Simulation summary

We ran r²SCAN on BaSrPb4O6 (barium strontium lead oxide) (Amm2) and found that its calculated bandgap is 1.75 eV. We ran GW (G₀W₀@r2SCAN) on Ge3SiC4 (P-6m2) and found that its calculated bandgap is 2.16 eV. When Sr2TaNO3 (Immm) (pressure: 8 GPa) is calculated with M11, the calculated bandgap is 7.02 eV. We ran SOGGA on Ti2Cr2N3 (titanium chromium nitride) (I4/mmm) and found that its calculated bandgap is 0.00 eV. When kawazulite (Bi2Te2Se) (+1.5% [11-20] uniaxial strain) is calculated with optB86b-vdW (remark: doubtful: the gap is so narrow that the bands may be crossed or inverted), the calculated bandgap is 0.06 eV. As measured, Bi2Te2Se (R-3m) has a band gap of 0.3 eV (n-type). We ran HSE on MgAuB4 (P6/mmm) and found that its calculated bandgap is 0.00 eV. When barium metatantalate (C2/m) is calculated with DD-r2SCANH, the calculated bandgap is 6.68 eV. Experimentally, BaTa2O6 (orthorhombic) has a band gap of 4.1 eV. We ran HSE03 on HfTiZr4Si4 (P4/m) (-1% biaxial strain in the (001) plane) and found that its calculated bandgap is 0.00 eV.